Computed values

CsKBa2F6 (space group P21/m, No. 11); r²SCAN; ΔHf -3.60 eV/atom
Ba3FeO4 (space group P63/m, No. 176); r2SCAN+U; ΔHf -2.53 eV/atom
monoclinic SiAs; r²SCAN; ΔHf -0.12 eV/atom
CrFe2Co2B5 (space group P21/m, No. 11); r²SCAN; ΔHf -0.28 eV/atom